Computed values

Cu2CaGeTe4 (space group C2) was studied in PBE0-1/3 (remark: doubtful), where its computed band gap equals 1.6 eV.
PbHg$_{5}$S$_{4}$Se$_{2}$ (space group No. 156) (on the lattice of PbCd5S4Se2) was studied in PBE0 (remark: doubtful), where its computed direct gap E$_{g}$,dir equals 1.054 eV.
MnFeNi$_{4}$Ga$_{2}$ (space group No. 123) (+1% uniaxial strain along [001]) was studied in r2SCAN, where its a equals 3.791 Å, its length of lattice vector c equals 6.584 Å, its volumetric mass density equals 8.509 g cm⁻³, its mean nearest-neighbour distance equals 2.498 Å, its shortest Mn–neighbor distance in the first coordination shell equals 2.537 Å and its first-shell Mn bond distance (max.) equals 2.681 Å.
Within r2SCAN+rVV10, FeCoF$_{6}$ (space group No. 148) is found to have a volume per atom of 12 Å³/atom.
Within RS-DDH, brookite TiO$_{2}$ (+3.6% shear strain between [001] and [100]) is found to have a computed direct gap E$_{g}$,dir of 3.691 eV. Experiment gives unstrained TiO2 (brookite, Pbca) a band gap of 3.2 eV (approximate).
ordered Si$_{0.125}$Ge$_{0.875}$N$_{2}$ (space group No. 148) was studied in HSE06, where its computed direct gap E$_{g}$,dir equals 4.424 eV.
Within r2SCAN, In$_{4}$BAs$_{3}$Sb$_{2}$ (space group No. 8) is found to have a shortest Sb–neighbor distance in the first coordination shell of 2.309 Å and a first-shell Sb bond distance (max.) of 2.461 Å.
LiIrS$_{2}$ (space group No. 164) was studied in LDA (remark: doubtful), where its static ε$_{r}$ equals 17.
MnRuBr$_{6}$ (space group No. 12) was studied in r2SCAN+rVV10, where its shortest Br–neighbor distance in the first coordination shell equals 2.447 Å and its first-shell Br bond distance (max.) equals 2.812 Å.
InTeO3H (space group P-1) was studied in PBEsol, where its lowest photon energy hν with α ≥ 10 μm⁻¹ equals 3.057 eV, its reflectivity R(λ = 589 nm) equals 18.77 %, its 589 nm refractive index equals 2.528, its extinction coefficient k at 589 nm equals 0.040, its 193 nm refractive index equals 1.894 and its extinction coefficient k at 193 nm equals 1.406.
MgV2ZrO6 (space group R3) (spins alternating (10-10) planes) was studied in PBEsol, where its computed band gap equals 0.0 eV.
Within WC, Nb$_{5}$Zn (space group No. 123) is found to have a ΔE$_{f}$ of 0.1 eV atom⁻¹.